{"compound": "Co2PtSi2", "space_group": "P4/mbm, no. 127", "method": "r²SCAN", "magnitude of the Co spin magnetic moment with spin-orbit coupling [μB]": 0.51}
{"compound": "Co2RhIr2", "space_group": "Cmmm, no. 65", "method": "r²SCAN", "magnitude of the Co spin magnetic moment with spin-orbit coupling [μB]": 2.09, "magnitude of the Ir spin magnetic moment with spin-orbit coupling [μB]": 0.44}
{"compound": "PuSnCl5", "space_group": "P21/m, no. 11", "method": "r²SCAN+rVV10", "magnitude of the Pu spin magnetic moment with spin-orbit coupling [μB]": 4.52, "net spin magnetisation including spin-orbit coupling [μB per formula unit]": 4.85}
{"compound": "CsCoIO6", "space_group": "P312, no. 149", "method": "r²SCAN", "magnitude of the Co spin magnetic moment with spin-orbit coupling [μB]": 0.75}